Computed values

* wurtzite ZnO with Ce replacing Zn at the 180° domain wall on (21-30), an IDB* with a kink every 2½ cells, whose step moves those kinks, charge +2, one defect per 89 Å² of wall: LDA on r2SCAN+rVV10 geometries (remark: not checked against measurements; one structure has almost no gap; uncorrected for its images' field, which can attract the wall) defect–wall interaction energy, with attraction counted as positive 0.274 eV, abs(ΔE) between the two domains 0.004 eV
* amorphous SiO₂ on an amorphous InGaZnO₄ substrate, Ga atom (bonded to 4 O at 1.82 to 1.90 Å; 3.8 Å from the defect's centre; 2.8 Å into the amorphous InGaZnO4 from the interface) at interstitial O (charge 0; 6.2 Å into the amorphous InGaZnO4 from the interface) in a stack: PBEsol ΔSCF on HSE06 geometries (remark: atoms' shifts narrowly missed their lab check; one small model of the interface; includes a wider rearrangement of the stack; atoms move off their sites) Ga 2p core-electron binding energy shift (ΔCEBE), zeroed at the interior average of the amorphous InGaZnO₄ film without the defect -0.03 eV, initial-state contribution to the Ga 2p core-level shift relative to the mean line position inside defect-free amorphous InGaZnO₄ -0.05 eV, final-state shift ΔEFS(Ga 2p) vs. the mean line inside a-InGaZnO₄ without the defect 0.02 eV
* silicon (Si), silicon–gold defect pair (Siᵢ–Au_Si), net spin 1 μB at charge 0 and 0 μB at charge -1, in a metastable form at charge -1: DD-r2SCAN (remark: it has rearranged away from the named sites; one charge is never the lowest (negative U)) total mass-weighted distortion ΔQ (0/-1) 0.24 amu^½ Å, max. atomic displacement, 0/-1 0.01 angstrom
* amorphous InGaZnO_x (In/Ga/Zn molar ratio 1/1/2), O atom (bonded to 1 In, 1 Ga and 1 Zn at 1.82 to 2.12 Å), defect-free, quenched sample 8: HSE06 on r2SCAN geometries (remark: such values missed their lab check; a learned potential made the glass) nuclear quadrupole coupling constant C_Q of ¹⁷O 5.62 MHz
* NbI₅* on Si-terminated NbSi₂(10-12) precovered by N(CH₃)₂* at 3.3 nm⁻², 1.53 nm² cell: r2SCAN+rVV10//rev-vdW-DF2 (remark: the same calculation in rev-vdW-DF2 missed its lab check on clean surfaces; an adsorbed state may be short-lived; it may split as it lands; the search may have missed a lower arrangement of the layer) adsorption energy relative to that on the clean surface (positive = destabilized) 0.73 eV
* amorphous SiO2 with 4.1 OH per nm², band of the Hf-Cl stretch of Cl bonded to Hf (mixed with the torsion of OH bonded to Si; 2 modes per cell) at the reacting site after the step O-H* + HfCl4 → O-HfCl3* + HCl, 1.5 nm² cell: rev-vdW-DF2 (remark: one small patch, and a learned potential made the glass; the product may have lower forms) average interatomic distance in the bonds that stretch 2.315 angstrom
* hydroxylated wurtzite ZnO(0001), with 5.6 bridging OH per nm², surface O atom (bonded to H and 2 Zn; donating an H bond to O; 0.2 Å above the adsorbate-free surface's top heavy atom) beside intact adsorbed H2S, coverage 0.92 per nm²: HSE06 ΔSCF on r2SCAN+rVV10 geometries (remark: its lab check passed, but had no case like this; the slab has an unscreened polarization field; the slab's own field lowers the top's lines by roughly 0.2 eV against the substrate's; at best metastable, as a reacted form is lower; a bond of the surface opens) O 1s binding energy (referenced to the vacuum level of the adsorbate-free surface, calibrated to one measured line) 533.33 eV, O 1s core-level shift with respect to the substrate line 0.22 eV
* ruthenium aluminide (RuAl) (Pm-3m), vacancy-mediated osmium diffusion, on Ru's site, paired with a vacancy of Ru, rich limits set by the pure elements or spontaneous vacancies, ignoring other compounds: r²SCAN (remark: this method missed its lab check; diffusion in real samples may be far faster) Q with thermal equilibrium vacancies (Ru-rich limit) 4.26 eV, Q with thermal equilibrium vacancies (Al-rich limit) 2.83 eV
* germanium (Ge) (Fd-3m), decohesion between adjacent (111) planes, cut between atomic planes 2.46 Å apart, reconstructed in a cell of 4.02 × 6.96 Å: PBEsol on rescaled r2SCAN geometries (remark: not checked against measurements) relaxed cleavage energy (sum over both faces, most stable structure found in r2SCAN) 2.06 J/m2
* Ni₂Al₃ (P-3m1), vacancy-mediated lanthanum diffusion, on Al's site, paired with a vacancy of Al, rich limits set by the pure elements or spontaneous vacancies, ignoring other compounds: PBEsol on r2SCAN geometries (remark: the same calculation in r2SCAN missed its lab check; diffusion in real samples may be far faster) Q with thermal equilibrium vacancies (Ni-rich limit) 1.84 eV, Q with thermal equilibrium vacancies (Al-rich limit) 2.88 eV
* SiH₂I₂* dissociation into SiHI₂* and H* on the Si-terminated (112) surface of tetragonal MoSi₂ with 6.5 preadsorbed Br atoms per nm², 1.24 nm² cell: harmonic transition-state theory on r2SCAN+rVV10//rev-vdW-DF2 (remark: the same calculation in rev-vdW-DF2 missed its lab check on clean surfaces' barriers; the layer has a lower arrangement that the search missed; the surface itself rearranges; the layer rearranges into a higher form than its reference, and a lower one may exist) log10(reaction probability per collision from the gas) at 300 °C, site blocking by the layer ignored -12.8
* V_N + H near the Si₃N₄/Si(001) interface, 2.1 Å into the amorphous Si3N4 from interface 1: r²SCAN (remark: one site in one model; a lower state of another sort isn't counted; not checked against measurements) energy required to remove the H atom to a free neutral atom at fixed defect charge +1 2.23 eV
* F at the Σ11 (113)[1-10] symmetric tilt grain boundary in fcc Al, one solute atom per 0.93 nm²: RPBE (remark: only its sign in r2SCAN was checked against measurements) ΔW_sep per solute atom (Rice-Wang), as-cleaved solute site, negative for embrittlement -1.06 eV
* sapphire (alumina), osmium at the aluminum position (Os_Al), charge +1, spin 1, about C1 symmetry, nucleus: O with 3 Al at 1.90 to 2.07 Å and 1 Os at 1.98 Å, 1.98 Å from the atom with the most spin: HSE06 (remark: not fully relaxed) a_iso(¹⁷O) -2.72 MHz, A_dip(¹⁷O) (A∥ = A_iso + 2A_dip) 3.75 MHz, local spin population from Voronoi analysis 0.086 electrons, Ns↑ − Ns↓ in the atom's PAW sphere 0.001 electrons, integrated p spin density inside the atomic PAW sphere 0.046 electrons
* HCl/Cu₂O(111) (14.5 molecules nm⁻² adsorbed on the clean surface), 1.24 nm² cell: HSE06//r2SCAN+rVV10 (remark: a rebuilt layer, which a real surface needn't reach) HOMO level of the slab's upper half relative to vacuum -6.51 eV, lowest unoccupied eigenvalue of the upper half of the slab, aligned to the vacuum level -4.11 eV
* amorphous In-Ga-Zn oxide (In:Ga:Zn = 2:1:3), O atom (bonded to 2 In, 1 Ga and 1 Zn at 1.84 to 2.20 Å), defect-free, quenched sample 3: r²SCAN (remark: such values missed their lab check; a learned potential made the glass) nuclear quadrupole coupling constant C_Q of ¹⁷O -1.70 MHz, asymmetry parameter of the nuclear quadrupole interaction 0.48